Task: estimate the LDA on PBEsol geometries result for hydrogen atoms randomly occupying nitrogen lattice sites in TaN in P-6m2 (N-site fraction 24%, overall site fraction 11.8/100) (remark: many defects may have changed form on relaxing; not fully relaxed).
Answer: density of states at the Fermi level 0.28 states/(eV atom)

Q: What does r2SCAN on PBEsol geometries give for oxygen atoms inserted at random interstitial positions in RuAl in Pm-3m (N_defects/N_sites = 11.8/100)?
A: The density of states at the Fermi level is 0.44 states/(eV atom).

Q: What does LDA on PBEsol geometries give for random vacancies on the Si sublattice of Ni2Si in Pnma (Si-site fraction 36%, overall site fraction 12.0/100) (remark: the lattice partly rebuilt itself on relaxing; not fully relaxed)?
A: The density of states at the Fermi level is 0.68 states/(eV atom).

Task: estimate the LDA on PBEsol geometries result for carbon atoms inserted at random interstitial positions in CuAl2 in I4/mcm (N_defects/N_sites = 11.9/100).
Answer: density of states at the Fermi level 0.25 states/(eV atom)